Simulation summary

Hf1 Te3 [P2₁/m, monoclinic], Sn_Hf, with 8.33% tin by rev-vdW-DF2 → average DOS within approximately ±0.4 eV of the Fermi level 0.393 states/eV per atom
Ag11 Cu1 Sb1 Sn3 [Pmm2, orthorhombic], neutral Va_Ag (site 6 of 6), supercell size: 32 atoms by PBEsol → average DOS within approximately ±0.4 eV of the Fermi level 0.279 states/eV per atom
Mo7 Ti1 [P2/m, monoclinic] by r2SCAN → average DOS within approximately ±0.4 eV of the Fermi level 0.567 states/eV per atom
Ga3 Rh1 Sc2 [P6₃/mmc, hexagonal], Cd_Ga, 1 out of 18 by r2SCAN+D3(BJ) (remark: doubtful: the average over energy may be far from the value at the Fermi level itself, and can even change the other way) → average DOS within approximately ±0.4 eV of the Fermi level 0.491 states/eV per atom
ordered Mg₀.₅Zn₀.₅La [P4/mmm, tetragonal], Hf_La, 1 out of 16 by r2SCAN+D3(BJ)-ATM → average DOS within approximately ±0.4 eV of the Fermi level 0.871 states/eV per atom
C2 Ge5 Si6 Sn1 [P1, triclinic] by AM05 → average DOS within approximately ±0.4 eV of the Fermi level 0.103 states/eV per atom
Cu1 Sb3 Ti2 [P4̄m2, tetragonal], Sn_Sb (5-fold site), 1 out of 12 by r2SCAN → average DOS within approximately ±0.4 eV of the Fermi level 0.686 states/eV per atom
Si4 Ta1 W1 [C2/m, monoclinic], neutral Va_Si (next to 5 Si, 2 Ta and 3 W), supercell size: 36 atoms by BLYP → average DOS within approximately ±0.4 eV of the Fermi level 0.336 states/eV per atom
Ag1 Ba1 Mg2 Pt1 [Fmm2, orthorhombic] by HSEsol → average DOS within approximately ±0.4 eV of the Fermi level 0.376 states/eV per atom
Hf5 N6 Y1 [C2/m, monoclinic] by r2SCAN+SOC → average DOS within approximately ±0.4 eV of the Fermi level 0.294 states/eV per atom
Mn1 Sn2 [I4/mcm, tetragonal], Ta_Mn, 1 out of 8 by PBEsol → average DOS within approximately ±0.4 eV of the Fermi level 0.600 states/eV per atom, spin polarisation of the electronic states near the Fermi level -20.98 %, total spin moment ms of the cell 14.11 μ_B, maximum local spin moment 2.637 μ_B
Mg11 Pt1 Sr1 [C2/m, monoclinic], Ba_Sr, 1 out of 4 by r2SCAN → average DOS within approximately ±0.4 eV of the Fermi level 0.469 states/eV per atom
Co6Ge2Si [P-62m] by optPBE-vdW → average DOS within approximately ±0.4 eV of the Fermi level 1.307 states/eV per atom, spin polarisation of the electronic states near the Fermi level -56.99 %, maximum local spin moment 0.995 μ_B
Ba1 P2 Pt1 [P2/m, monoclinic], neutral Pt_P, supercell size: 32 atoms by r2SCAN → average DOS within approximately ±0.4 eV of the Fermi level 0.187 states/eV per atom
UV2 [Fd-3m], Lu substituting for U, 1 in 8 by HSE06 → average DOS within approximately ±0.4 eV of the Fermi level 1.105 states/eV per atom
As1 Ge1 Ni5 [P4/mmm, tetragonal], neutral Asᵢ, supercell size: 28 atoms by HSEsol → average DOS within approximately ±0.4 eV of the Fermi level 0.423 states/eV per atom
N5 Nb4 [I4/m, tetragonal], In_Nb, 1 out of 16 by r2SCAN → average DOS within approximately ±0.4 eV of the Fermi level 0.193 states/eV per atom
1T-SiTe₂, Al_Si, with 6.25% aluminum by HSE06+D3(BJ) → average DOS within approximately ±0.4 eV of the Fermi level 0.337 states/eV per atom
GdPd2Ga3 [P6/mmm] by optB88-vdW+U → average DOS within approximately ±0.4 eV of the Fermi level 0.384 states/eV per atom, spin polarisation of the electronic states near the Fermi level -4.28 %, maximum local spin moment 6.909 μ_B
Al2 Ba6 Cu3 Ga19 [P2, monoclinic], distant pair by r2SCAN (remark: doubtful) → average DOS within approximately ±0.4 eV of the Fermi level 0.333 states/eV per atom
MnAuSe4 [P2/m] by PBEsol → average DOS within approximately ±0.4 eV of the Fermi level 0.398 states/eV per atom, spin polarisation of the electronic states near the Fermi level -48.90 %, maximum local spin moment 2.216 μ_B
Nb1 Se2 [P6̄m2, hexagonal], Ti_Nb (site 3 of 3), 1 out of 12 by rVV10 (remark: doubtful) → average DOS within approximately ±0.4 eV of the Fermi level 0.668 states/eV per atom, maximum local spin moment 0.475 μ_B
Y2Pt8P [Cm], neutral Pt vacancy (site 2 of 5), 33-atom cell by PBEsol → average DOS within approximately ±0.4 eV of the Fermi level 0.473 states/eV per atom
Al1 Cu1 Zn2 [I4/mmm, tetragonal], neutral Cu_Al, supercell size: 36 atoms by HSE12s → average DOS within approximately ±0.4 eV of the Fermi level 0.268 states/eV per atom
Al1 C2 Hf1 Nb2 [P6₃/mmc, hexagonal], Cr_Nb, with 25% chromium by rVV10 (remark: doubtful: the run may have ended in a false, metastable or unconverged electronic or spin state) → average DOS within approximately ±0.4 eV of the Fermi level 0.492 states/eV per atom, total spin moment ms of the cell 0.000 μ_B, maximum local spin moment 0.000 μ_B
B1 Cu1 Ir1 [Fdd2, orthorhombic] by PBEsol → average DOS within approximately ±0.4 eV of the Fermi level 0.232 states/eV per atom
Cu5 Pt6 [P1, triclinic], Co_Cu (site 4 of 5), 1 out of 15 by r2SCAN → average DOS within approximately ±0.4 eV of the Fermi level 0.688 states/eV per atom, spin polarisation of the electronic states near the Fermi level -5.69 %, total spin moment ms of the cell 3.086 μ_B, maximum local spin moment 2.265 μ_B
S1 Se7 Sn3 Ta1 [Pm, monoclinic] by rVV10 → average DOS within approximately ±0.4 eV of the Fermi level 0.251 states/eV per atom
Cr3 Hf2 W1 [R3̄m, rhombohedral], neutral Va_Cr, supercell size: 24 atoms by r2SCAN → average DOS within approximately ±0.4 eV of the Fermi level 0.856 states/eV per atom
Au1 Cu5 Pt6 [Immm, orthorhombic], neutral Va_Cu (site 2 of 3), supercell size: 36 atoms by HSE06 → average DOS within approximately ±0.4 eV of the Fermi level 0.546 states/eV per atom
Sc3RhZn8 [Cm], neutral Sc vacancy (next to 3 Rh, 1 Sc and 12 Zn), 36-atom cell by HSE06 → average DOS within approximately ±0.4 eV of the Fermi level 0.374 states/eV per atom
Ge1 La4 P1 Te2 [P2/m, monoclinic], neutral Va_La (next to 1 Ge, 2 P and 3 Te), supercell size: 32 atoms by PBEsol → average DOS within approximately ±0.4 eV of the Fermi level 0.290 states/eV per atom